MgTa3Ru4 (I4/mmm) / r2SCAN meta-GGA / bulk modulus K 242 GPa
Ni$_{8}$Te (I4/mmm) / r2SCAN meta-GGA / bulk modulus K 188 GPa
Zr$_{3}$InB (Pm-3m) / r2SCAN meta-GGA / bulk modulus K 119 GPa
Y2Rh2ZnAl (Ibam) / r2SCAN meta-GGA / bulk modulus K 101 GPa
In2SnSe5 (P1) / r2SCAN+rVV10 / bulk modulus K 19 GPa
MgRu$_{2}$Sn (Fm-3m) / r2SCAN meta-GGA / bulk modulus K 174 GPa
YRhInAl4 (P4/mmm) / r2SCAN meta-GGA / bulk modulus K 98 GPa
Hf$_{3}$Ni$_{2}$RhGa$_{3}$ (P-62m) / r2SCAN meta-GGA / bulk modulus K 166 GPa